Computed values

When a SrTiO$_{3}$-based perovskite alloy with 1 Ba on the Sr sublattice and 1 Hf on the Ti sublattice per 8 formula units (one quasi-random cell, stress-free, space group R3, pseudocubic axes a ≤ b ≤ c) is calculated with GGA-PBEsol (remark: the same calculation in PBEsol on the r2SCAN+rVV10 structure missed its lab check), the optical permittivity along a is 5.78, the optical permittivity along b is 5.78 and the optical permittivity along c is 5.78.
We ran GGA-PBEsol on a SrTiO$_{3}$-based perovskite alloy with 2 Na on the Sr sublattice and 2 Nb on the Ti sublattice per 8 formula units (one quasi-random cell, stress-free, space group P1, pseudocubic axes a ≤ b ≤ c) (remark: the same calculation in PBEsol on the r2SCAN+rVV10 structure missed its lab check; functionals give different space groups) and found that its optical permittivity along a is 6.02, its optical permittivity along b is 5.81 and its optical permittivity along c is 5.98.
We ran GGA-PBEsol on perovskite KTaO3 ((111) film at +2% biaxial strain, space group Cm, pseudocubic axes a ≤ b ≤ c) (remark: the same calculation in PBEsol on the r2SCAN+rVV10 structure missed its lab check) and found that its optical permittivity along a is 5.36, its optical permittivity along b is 5.36 and its optical permittivity along c is 5.30.
When a CaTiO$_{3}$-based perovskite alloy with 1 Sr on the Ca sublattice and 1 Hf on the Ti sublattice per 8 formula units (one quasi-random cell, stress-free, space group P1, pseudocubic axes a ≤ b ≤ c) is calculated with DFT-LDA (remark: the same calculation in PBEsol on the r2SCAN+rVV10 structure missed its lab check), the optical permittivity along a is 6.01, the optical permittivity along b is 5.98 and the optical permittivity along c is 5.97.
We ran DFT-LDA on Ca-substituted Ruddlesden-Popper Sr$_{5}$Ti$_{4}$O$_{13}$ (4 Ca on Sr sites per 2 f.u.) (lowest arrangement found, stress-free, space group C2221, the ideal Ruddlesden-Popper cell's axes a ≤ b) (remark: the same calculation in PBEsol on the r2SCAN+rVV10 structure missed its lab check) and found that its optical permittivity along a is 5.91, its optical permittivity along b is 5.91 and its optical permittivity along c is 5.70.
When perovskite SrHfO3 with 1 Na for Sr and 1 F for O in 8 formula units (lowest arrangement found, stress-free, space group Pm, pseudocubic axes a ≤ b ≤ c) is calculated with PBEsol on r2SCAN+rVV10 geometries (remark: this method missed its lab check), the optical permittivity along a is 4.36, the optical permittivity along b is 4.23 and the optical permittivity along c is 4.35.
We ran GGA-PBEsol on BaTiO$_{3}$ in the perovskite structure with 1 H_i and 1 Ti-site Ga per 8 f.u. (lowest arrangement found, stress-free, space group P1, pseudocubic axes a ≤ b ≤ c) (remark: the same calculation in PBEsol on the r2SCAN+rVV10 structure missed its lab check) and found that its optical permittivity along a is 5.95, its optical permittivity along b is 5.71 and its optical permittivity along c is 5.56.
We ran PBEsol on r2SCAN+rVV10 geometries on perovskite BaZrO$_{3}$ with 6 Zr replaced by Hf in a supercell of 8 formula units (one quasi-random cell, stress-free, space group P4/mmm, pseudocubic axes a ≤ b ≤ c) (remark: this method missed its lab check) and found that its optical permittivity along a is 4.78, its optical permittivity along b is 4.78 and its optical permittivity along c is 4.78.
When perovskite-type SrZrO$_{3}$ co-doped on the Zr sublattice with 1 Y and 1 Nb per 8 formula units (lowest arrangement found, stress-free, space group P-1, pseudocubic axes a ≤ b ≤ c) is calculated with PBEsol on r2SCAN+rVV10 geometries (remark: this method missed its lab check), the optical permittivity along a is 4.67, the optical permittivity along b is 4.69 and the optical permittivity along c is 4.69.
We ran GGA-PBEsol on anatase-phase TiO$_{2}$ in which 1 Gd and 1 Ta replace Ti atoms in a cell of 16 formula units (lowest arrangement found, stress-free, space group P1, the ideal anatase cell's axes a ≤ b) (remark: the same calculation in PBEsol on the r2SCAN+rVV10 structure missed its lab check) and found that its optical permittivity along a is 6.36, its optical permittivity along b is 6.39 and its optical permittivity along c is 5.85.
When a BaTiO$_{3}$-based perovskite alloy with 2 Na on the Ba sublattice and 2 Ta on the Ti sublattice per 8 formula units (one quasi-random cell, stress-free, space group Cm, pseudocubic axes a ≤ b ≤ c) is calculated with PBEsol on r2SCAN+rVV10 geometries (remark: this method missed its lab check), the optical permittivity along a is 5.79, the optical permittivity along b is 5.79 and the optical permittivity along c is 5.51.
When TiO$_{2}$:W,N (rutile, 1 W_Ti + 2 N_O in 16 f.u.) (lowest arrangement found, stress-free, space group Fmm2, the ideal rutile cell's axes a ≤ b) is calculated with GGA-PBEsol (remark: the same calculation in PBEsol on the r2SCAN+rVV10 structure missed its lab check), the optical permittivity along a is 7.61, the optical permittivity along b is 7.61 and the optical permittivity along c is 8.87.